Task: estimate the r²SCAN+rVV10 result for C12H10Br2FeN2O6 in P21/c.
Answer: elastic stiffness C46 7.5 GPa

Task: estimate the r²SCAN+rVV10 result for Bi2AsS2 in C2/m.
Answer: elastic stiffness C44 39.3 GPa, elastic stiffness C55 19.3 GPa, elastic stiffness C66 13.3 GPa, elastic stiffness C15 -1.8 GPa, elastic stiffness C25 3.2 GPa and elastic stiffness C35 0.1 GPa

Q: What does r²SCAN+U give for orthorhombic Li3CrF6?
A: The elastic stiffness C44 is 41.0 GPa, the elastic stiffness C55 is 28.9 GPa and the elastic stiffness C66 is 32.4 GPa.

Q: What does r2SCAN give for MgNi11 in C2/m?
A: The elastic stiffness C46 is -37.6 GPa.

Task: estimate the r2SCAN result for AgSiTeO6 in C2/c.
Answer: elastic stiffness C46 -6.5 GPa

Q: What does r2SCAN give for ScNiSn in P-62m?
A: The elastic stiffness C11 is 204 GPa, the elastic stiffness C12 is 69.9 GPa, the elastic stiffness C13 is 87.4 GPa, the elastic stiffness C33 is 147 GPa and the elastic stiffness C44 is 84.1 GPa.

Task: estimate the r2SCAN result for SrLaCu2Si2 in P-3m1.
Answer: elastic stiffness C11 140 GPa, elastic stiffness C12 53.3 GPa, elastic stiffness C13 40.2 GPa, elastic stiffness C33 112 GPa, elastic stiffness C44 41.5 GPa and elastic stiffness C14 -2.4 GPa

Task: estimate the r2SCAN result for V2CuSb3 in P-4m2.
Answer: elastic stiffness C11 185 GPa, elastic stiffness C12 87.3 GPa, elastic stiffness C13 57.4 GPa, elastic stiffness C33 209 GPa, elastic stiffness C44 67.3 GPa and elastic stiffness C66 105 GPa